Calculated properties

formula & system & method & remark & standard-state Gibbs free energy change (25 °C) [kJ/mol] \\
\hline
aqueous conversion of [Zr(C2O4)(OH)(H2O)4]⁺ (pentagonal bipyramidal, singlet, ligand bound by 2 carboxyl O) to [Zr(C2O4)(OH)(H2O)5]⁺ (dodecahedral, singlet, ligand bound by 2 carboxyl O) & balanced by liquid water; ligand, in any protonation state: oxalate & ωB97M-V/SMD//B3LYP-D4 with no outer waters & not checked against measurements & 14.4 \\
aqueous conversion of [Pb(C6H6O7)(H2O)5] (distorted pentagonal pyramidal, singlet, ligand bound by 1 carboxyl O, protonated at alcohol O and carboxyl O) to [Pb(C6H6O7)] (trigonal pyramidal, singlet, ligand bound by 1 alcohol OH and 2 carboxyl O, protonated at carboxyl O and coordinated alcohol O) & balanced by liquid water; ligand, in any protonation state: citrate & LC-ωPBE-D3(BJ)/SMD//B3LYP-D4 with no outer waters & not checked against measurements & -43.1 \\
aqueous conversion of [TiO(C2H4NO2)2(OH)2]²⁻ (distorted octahedral, singlet, ligand bound by 2 amine N and 1 carboxyl O) to [TiO(C2H4NO2)2(OH)2]²⁻ (octahedral, singlet, ligand bound by 1 amine N and 2 carboxyl O) & ligand, in any protonation state: glycinate & r2SCAN-D4/SMD//B3LYP-D4 with no outer waters & not checked against measurements & -5.6 \\
aqueous conversion of [Ce(C2H6O7P2)(OH)(H2O)5]⁺ (dodecahedral, singlet, ligand bound by 2 phosphoryl O, protonated at alcohol O and phosphoryl O ×2) to [Ce(C2H6O7P2)(OH)(H2O)4]⁺ (capped trigonal prismatic, singlet, ligand bound by 2 phosphoryl O, protonated at alcohol O and phosphoryl O ×2) & balanced by liquid water; ligand, in any protonation state: 1-hydroxyethane-1,1-diphosphonate & LC-ωPBE-D3(BJ)/SMD//B3LYP-D4 with no outer waters & not checked against measurements & 1.9 \\
aqueous conversion of [Fe(C7H5O2)(H2O)5]²⁺ (octahedral, sextet, ligand bound by 1 carboxyl O) to [Fe(C7H5O2)(H2O)4]²⁺ (octahedral, sextet, ligand bound by 2 carboxyl O) & balanced by liquid water; ligand, in any protonation state: benzoate & LC-ωPBE-D3(BJ)/SMD//B3LYP-D4 with no outer waters & not checked against measurements & 8.6 \\
aqueous conversion of [Fe(C5H8NO4)(OH)(H2O)3]⁺ (octahedral, sextet, ligand bound by 1 amine N and 1 carboxyl O, protonated at carboxyl O) to [Fe(C5H8NO4)(OH)(H2O)3]⁺ (octahedral, sextet, ligand bound by 2 carboxyl O, protonated at amine N) & ligand, in any protonation state: L-glutamate & ωB97M-V/SMD//B3LYP-D4 with no outer waters & not checked against measurements & 2.1 \\
aqueous conversion of [GeCl(OH)(H2O)2] (seesaw, singlet) to [GeCl(OH)(H2O)] (trigonal pyramidal, singlet) & balanced by liquid water & PBE0-D3(BJ)/SMD//B3LYP-D4 with no outer waters & not checked against measurements & -15.0 \\
the aqueous conversion of [Ru(C2HO4)(H2O)5]⁺ (octahedral, singlet, ligand bound by 1 carboxyl O, protonated at carboxyl O) to [Ru(C2HO4)(H2O)4]⁺ (octahedral, singlet, ligand bound by 2 carboxyl O, protonated at carboxyl O) & balanced by liquid water; ligand, in any protonation state: oxalate & r2SCAN-D4/SMD//B3LYP-D4 with no outer waters & not checked against measurements & -0.2 \\
the aqueous conversion of [Ce(SO4)(OH)(H2O)7]⁺ (tricapped trigonal prismatic, singlet, ligand bound by 1 sulfuryl O) to [Ce(SO4)(OH)(H2O)6]⁺ (dodecahedral, singlet, ligand bound by 1 sulfuryl O) & balanced by liquid water; ligand, in any protonation state: sulfate & ωB97M-V/SMD//B3LYP-D4 with no outer waters & not checked against measurements & -12.2 \\
aqueous conversion of [WOF2(OH)2]⁻ (distorted trigonal bipyramidal, doublet) to [WOF2(OH)2(H2O)]⁻ (octahedral, doublet) & balanced by liquid water & r2SCAN-D4/SMD//B3LYP-D4 with no outer waters & not checked against measurements & 2.0 \\
aqueous conversion of [WF(OH)5]²⁻ (octahedral, triplet) to [WO2F(OH)]²⁻ (square planar, singlet) & balanced by liquid water & ωB97M-V/SMD//B3LYP-D4 with no outer waters & not checked against measurements & 18.6 \\
aqueous conversion of [TaO(C2O4)(OH)3]²⁻ (distorted octahedral, singlet, ligand bound by 2 carboxyl O) to [Ta(C2O4)(OH)5]²⁻ (pentagonal bipyramidal, singlet, ligand bound by 2 carboxyl O) & balanced by liquid water; ligand, in any protonation state: oxalate & ωB97M-V/SMD//B3LYP-D4 with no outer waters & not checked against measurements & 26.2 \\
aqueous conversion of [HfF4(H2O)4] (dodecahedral, singlet) to [HfF4(H2O)2] (octahedral, singlet) & balanced by liquid water & ωB97M-V/SMD//B3LYP-D4 with no outer waters & not checked against measurements & -26.5 \\
the aqueous conversion of [Ag(C2HO4)(H2O)2] (T-shaped, singlet, ligand bound by 1 carboxyl O, protonated at carboxyl O) to [Ag(C2HO4)(H2O)] (T-shaped, singlet, ligand bound by 2 carboxyl O, protonated at carboxyl O) & balanced by liquid water; ligand, in any protonation state: oxalate & ωB97M-V/SMD//B3LYP-D4 with 12 explicit outer waters and a learned potential's vibrations & not checked against measurements; unsure by about 10 kJ/mol & 18.0 \\
aqueous conversion of [Sn(HPO4)(OH)3(H2O)2]⁻ (octahedral, singlet, ligand bound by 1 phosphoryl O, protonated at phosphoryl O) to [Sn(H2PO4)(OH)4]⁻ (trigonal bipyramidal, singlet, ligand bound by 1 phosphoryl O, protonated at phosphoryl O ×2) & balanced by liquid water; ligand, in any protonation state: phosphate & ωB97M-V/SMD//B3LYP-D4 with no outer waters & not checked against measurements & 4.6 \\
aqueous conversion of [Sn(C3H4N2)2(H2O)3]²⁺ (roughly square pyramidal, singlet, ligand bound by 2 ring N, protonated at ring N ×2) to [Sn(C3H4N2)2(H2O)2]²⁺ (seesaw, singlet, ligand bound by 2 ring N, protonated at ring N ×2) & balanced by liquid water; ligand, in any protonation state: pyrazole & r2SCAN-D4/SMD//B3LYP-D4 with no outer waters & not checked against measurements & -4.7 \\